First-principles data

hybrid DFT (HSE06) run on CaF2 (space group Fm-3m), interstitial B, in the lowest form on its migration path (remark: a rival form or path lies close; not checked against measurements) finished: relaxation volume for q = -1, EF at the VBM = 24.4 Å3, relaxation volume for q = -1, EF at the CBM = 12.2 Å3
DFT (r2SCAN) run on zinc blende GaAs (space group F4̄3m), Si substitutional on As complexed with a Si substitutional on As (Si_As–Si_As), ground-state configuration in each charge state (remark: the pair may not be bound) finished: relaxation volume for q = -2, EF at the VBM = -1.1 Å3, relaxation volume for q = -2, EF at the CBM = -36.6 Å3, lowest (most negative or least positive) strain derivative of the formation energy among defect orientations, (001) biaxial tension, charge state -2, Fermi level at the valence band maximum = 4 meV/%, biaxial strain coefficient of the defect formation energy ((001) plane, tensile positive), highest value over all orientations, charge state -2, Fermi energy at the valence-band edge = 7 meV/%, rate of change of the formation energy with uniaxial-stress tensile strain along [110], q = -2, Fermi energy at the valence band edge, lowest value over orientations = 2 meV/%, maximum strain derivative of the defect formation energy over orientations, uniaxial tension along [110], charge state -2, Fermi level at the VBM = 3 meV/%
hybrid DFT (HSE06) run on cubic Y₂O₃, Cl substitutional on O complexed with a vacant O site (Cl_O–Va_O), in the most stable geometry along its diffusion pathway (remark: a rival form or path lies close; not checked against measurements) finished: relaxation volume for q = +1, EF at the VBM = 14.2 Å3, relaxation volume for q = +1, EF at the CBM = 18.9 Å3
DFT (r2SCAN) run on diamond cubic Si (space group Fd-3m), In on Si's site next to In on Si's site, in its lowest form at each charge finished: relaxation volume for q = -1, EF at the VBM = 22.3 Å3, relaxation volume for q = -1, EF at the CBM = 25.1 Å3, gradient of formation energy against tensile biaxial strain, (001) plane, charge -1, p-type limit (EF at VBM) = -171 meV/%, rate of change of the formation energy with uniaxial-stress tensile strain along [110], q = -1, Fermi energy at the valence band edge, lowest value over orientations = -113 meV/%, maximum strain derivative of the defect formation energy over orientations, uniaxial tension along [110], charge state -1, Fermi level at the VBM = -47 meV/%
hybrid DFT (HSE06) run on HfZrO₄ (space group Pc), La substitutional on Hf complexed with an Y substitutional on Zr (La_Hf–Y_Zr), ordered alloy, ground-state structure in each charge state (remark: the pair may not be bound; not checked against measurements) finished: relaxation volume for q = -2, EF at the VBM = 21.9 Å3, relaxation volume for q = -2, EF at the CBM = 18.4 Å3, gradient of formation energy against tensile biaxial strain, (001) plane, charge -2, p-type limit (EF at VBM) = -378 meV/%, formation energy change per unit tensile strain under [100] uniaxial stress, q = -2, EF at the valence band maximum = -65 meV/%
DFT (r2SCAN) run on zinc-blende InP (space group F-43m), Cd on In's site next to Se on P's site, in its lowest form at each charge finished: relaxation volume ΔV_rel of the 0 charge state = 6.4 Å3, strain derivative of the formation energy in charge state 0 under tensile biaxial strain in the (001) plane = -25 meV/%, rate of change of the formation energy with uniaxial-stress tensile strain along [110], q = 0, lowest value over orientations = -14 meV/%, dE_f/dε for uniaxial stress ∥ [110] (ε > 0 in tension, q = 0, max. over orientations) = -11 meV/%
hybrid DFT (HSE06) run on diamond-cubic Ge (space group Fd3̄m), substitutional S atom complexed with a substitutional Sn atom (S_Ge–Sn_Ge), ground-state configuration in each charge state finished: relaxation volume for q = +2, EF at the VBM = 13.8 Å3, relaxation volume for q = +2, EF at the CBM = 30.0 Å3, gradient of formation energy against tensile biaxial strain, (001) plane, charge +2, p-type limit (EF at VBM) = -81 meV/%, rate of change of the formation energy with uniaxial-stress tensile strain along [110], q = +2, Fermi energy at the valence band edge, lowest value over orientations = -43 meV/%, maximum strain derivative of the defect formation energy over orientations, uniaxial tension along [110], charge state +2, Fermi level at the VBM = -36 meV/%
DFT (r2SCAN) run on quartz (SiO₂) (space group P3₂21), F substitutional on O complexed with a Ge substitutional on Si (F_O–Ge_Si), ground-state configuration in each charge state (remark: not checked against measurements) finished: relaxation volume for q = -1, EF at the VBM = 6.2 Å3, relaxation volume for q = -1, EF at the CBM = -8.7 Å3, gradient of formation energy against tensile biaxial strain, (001) plane, charge -1, p-type limit (EF at VBM) = -32 meV/%, rate of change of the formation energy with uniaxial-stress tensile strain along [100], q = -1, Fermi energy at the valence band edge, lowest value over orientations = -29 meV/%, maximum strain derivative of the defect formation energy over orientations, uniaxial tension along [100], charge state -1, Fermi level at the VBM = 2 meV/%
DFT (r2SCAN) run on beta-Si3N4 (space group P63/m), Mg on Si's site next to P on Si's site, in its lowest form at each charge (remark: not checked against measurements) finished: relaxation volume for q = +1, EF at the VBM = 6.5 Å3, relaxation volume for q = +1, EF at the CBM = 8.8 Å3
DD-r2SCAN run on monoclinic HfO₂, Nb substitutional on Hf complexed with an Y substitutional on Hf (Nb_Hf–Y_Hf), ground-state configuration in each charge state (remark: not checked against measurements) finished: relaxation volume for q = +1, EF at the VBM = 2.9 Å3, relaxation volume for q = +1, EF at the CBM = 4.1 Å3
DD-r2SCAN run on corundum (Al₂O₃), Ca substitutional on Al complexed with a Hf substitutional on Al (Ca_Al–Hf_Al), ground-state configuration in each charge state (remark: not checked against measurements) finished: relaxation volume for q = +1, EF at the VBM = 22.6 Å3, relaxation volume for q = +1, EF at the CBM = 30.7 Å3
DFT (r2SCAN) run on rhombohedral perovskite LaAlO₃, Mg substitutional on Al complexed with a Si substitutional on Al (Mg_Al–Si_Al), ground-state configuration in each charge state (remark: rough, as the host's stress is far from linear; not checked against measurements) finished: relaxation volume ΔV_rel of the 0 charge state = 2.2 Å3, strain derivative of the formation energy in charge state 0 under tensile biaxial strain in the (001) plane = -46 meV/%, rate of change of the formation energy with uniaxial-stress tensile strain along [100], q = 0, lowest value over orientations = -18 meV/%, dE_f/dε for uniaxial stress ∥ [100] (ε > 0 in tension, q = 0, max. over orientations) = 1 meV/%
hybrid DFT (HSE06) run on GaSb-I, Sb on the Ga site (Sb_Ga), ground-state configuration in each charge state (remark: not checked against measurements) finished: relaxation volume ΔV_rel of the 0 charge state = 24.1 Å3, strain derivative of the formation energy in charge state 0 under tensile biaxial strain in the (001) plane = -93 meV/%, strain derivative of the defect formation energy under uniaxial tension along [110], charge state 0 = -45 meV/%
DFT (r2SCAN) run on CuAu-type InGaAs₂, Ir substitutional on Ga (Ir_Ga), ordered alloy, ground-state structure in each charge state (remark: not checked against measurements) finished: relaxation volume for q = +2, EF at the VBM = 1.0 Å3, relaxation volume for q = +2, EF at the CBM = 31.8 Å3, gradient of formation energy against tensile biaxial strain, (001) plane, charge +2, p-type limit (EF at VBM) = -63 meV/%, dE_f/dε under uniaxial stress ∥ [100] (tetragonal setting, tensile ε > 0, charge state +2, EF = E_VBM) = -31 meV/%
DD-r2SCAN run on 4H-SiC (space group P6₃mc), Mg substitutional on Si complexed with a P substitutional on Si (Mg_Si–P_Si), ground-state configuration in each charge state (remark: not checked against measurements) finished: relaxation volume for q = +1, EF at the VBM = 4.7 Å3, relaxation volume for q = +1, EF at the CBM = 5.2 Å3, gradient of formation energy against tensile biaxial strain, (001) plane, charge +1, p-type limit (EF at VBM) = -170 meV/%, rate of change of the formation energy with uniaxial-stress tensile strain along [100], q = +1, Fermi energy at the valence band edge, lowest value over orientations = -95 meV/%, maximum strain derivative of the defect formation energy over orientations, uniaxial tension along [100], charge state +1, Fermi level at the VBM = -45 meV/%
hybrid DFT (HSE06) run on zinc blende BN, Be interstitial (Beᵢ), in the most stable geometry along its diffusion pathway (remark: not checked against measurements) finished: relaxation volume for q = +2, EF at the VBM = 6.5 Å3, relaxation volume for q = +2, EF at the CBM = 7.5 Å3
hybrid DFT (HSE06) run on beta-Ga2O3 (space group C2/m), Ge on Ga's site next to Zn on Ga's site, in its lowest form at each charge (remark: not checked against measurements) finished: relaxation volume for q = +1, EF at the VBM = 3.2 Å3, relaxation volume for q = +1, EF at the CBM = 10.6 Å3
DFT (r2SCAN) run on wurtzite GaN, Sc substitutional on Ga complexed with a vacant Ga site (Sc_Ga–Va_Ga), ground-state configuration in each charge state (remark: not checked against measurements) finished: relaxation volume for q = -2, EF at the VBM = 7.9 Å3, relaxation volume for q = -2, EF at the CBM = -3.6 Å3, gradient of formation energy against tensile biaxial strain, (001) plane, charge -2, p-type limit (EF at VBM) = -164 meV/%, rate of change of the formation energy with uniaxial-stress tensile strain along [100], q = -2, Fermi energy at the valence band edge, lowest value over orientations = -71 meV/%, maximum strain derivative of the defect formation energy over orientations, uniaxial tension along [100], charge state -2, Fermi level at the VBM = -47 meV/%
DD-r2SCAN run on diamond (C), substitutional Be atom complexed with a substitutional N atom (Be_C–N_C), ground-state configuration in each charge state finished: relaxation volume ΔV_rel of the 0 charge state = 3.2 Å3, lowest (most negative or least positive) strain derivative of the formation energy among defect orientations, (001) biaxial tension, q = 0 = -213 meV/%, (dE_f/dε_∥)_max over orientations, (001) biaxial strain, tension positive, q = 0 = -149 meV/%, rate of change of the formation energy with uniaxial-stress tensile strain along [110], q = 0, lowest value over orientations = -120 meV/%, dE_f/dε for uniaxial stress ∥ [110] (ε > 0 in tension, q = 0, max. over orientations) = -49 meV/%
DD-r2SCAN run on 2H-AlN, Li substitutional on Al complexed with a S substitutional on N (Li_Al–S_N), ground-state configuration in each charge state (remark: not checked against measurements) finished: relaxation volume ΔV_rel of the 0 charge state = 13.0 Å3, strain derivative of the formation energy in charge state 0 under tensile biaxial strain in the (001) plane = -313 meV/%, rate of change of the formation energy with uniaxial-stress tensile strain along [100], q = 0, lowest value over orientations = -119 meV/%, dE_f/dε for uniaxial stress ∥ [100] (ε > 0 in tension, q = 0, max. over orientations) = -108 meV/%
hybrid DFT (HSE06) run on bixbyite In₂O₃ (space group Ia3̄), Mo substitutional on In complexed with the O self-interstitial (Mo_In–Oᵢ), ground-state configuration in each charge state (remark: not checked against measurements) finished: relaxation volume for q = +1, EF at the VBM = 2.2 Å3, relaxation volume for q = +1, EF at the CBM = 8.1 Å3, lowest (most negative or least positive) strain derivative of the formation energy among defect orientations, (001) biaxial tension, charge state +1, Fermi level at the valence band maximum = -52 meV/%, biaxial strain coefficient of the defect formation energy ((001) plane, tensile positive), highest value over all orientations, charge state +1, Fermi energy at the valence-band edge = -6 meV/%, rate of change of the formation energy with uniaxial-stress tensile strain along [110], q = +1, Fermi energy at the valence band edge, lowest value over orientations = -52 meV/%, maximum strain derivative of the defect formation energy over orientations, uniaxial tension along [110], charge state +1, Fermi level at the VBM = 48 meV/%
DD-r2SCAN run on zinc blende GaP (space group F4̄3m), Pt substitutional on Ga (Pt_Ga), ground-state configuration in each charge state (remark: the spin is unsure; not checked against measurements) finished: relaxation volume ΔV_rel of the 0 charge state = -1.2 Å3, strain derivative of the formation energy in charge state 0 under tensile biaxial strain in the (001) plane = 8 meV/%, strain derivative of the defect formation energy under uniaxial tension along [110], charge state 0 = 4 meV/%
DFT (PBEsol) run on Si₂N₂O (space group Cmc2₁), Hf interstitial (Hfᵢ), in the most stable geometry along its diffusion pathway (remark: not checked against measurements) finished: relaxation volume for q = +2, EF at the VBM = -0.1 Å3, relaxation volume for q = +2, EF at the CBM = 20.7 Å3
HSEsol run on rutile GeO2 (space group P42/mnm), Ga on Ge's site next to Ga on Ge's site, in its lowest form at each charge (remark: the pair may not be bound; not checked against measurements) finished: relaxation volume for q = -2, EF at the VBM = 6.8 Å3, relaxation volume for q = -2, EF at the CBM = -9.8 Å3, gradient of formation energy against tensile biaxial strain, (001) plane, charge -2, p-type limit (EF at VBM) = -137 meV/%, formation energy change per unit tensile strain under [100] uniaxial stress, q = -2, EF at the valence band maximum = -36 meV/%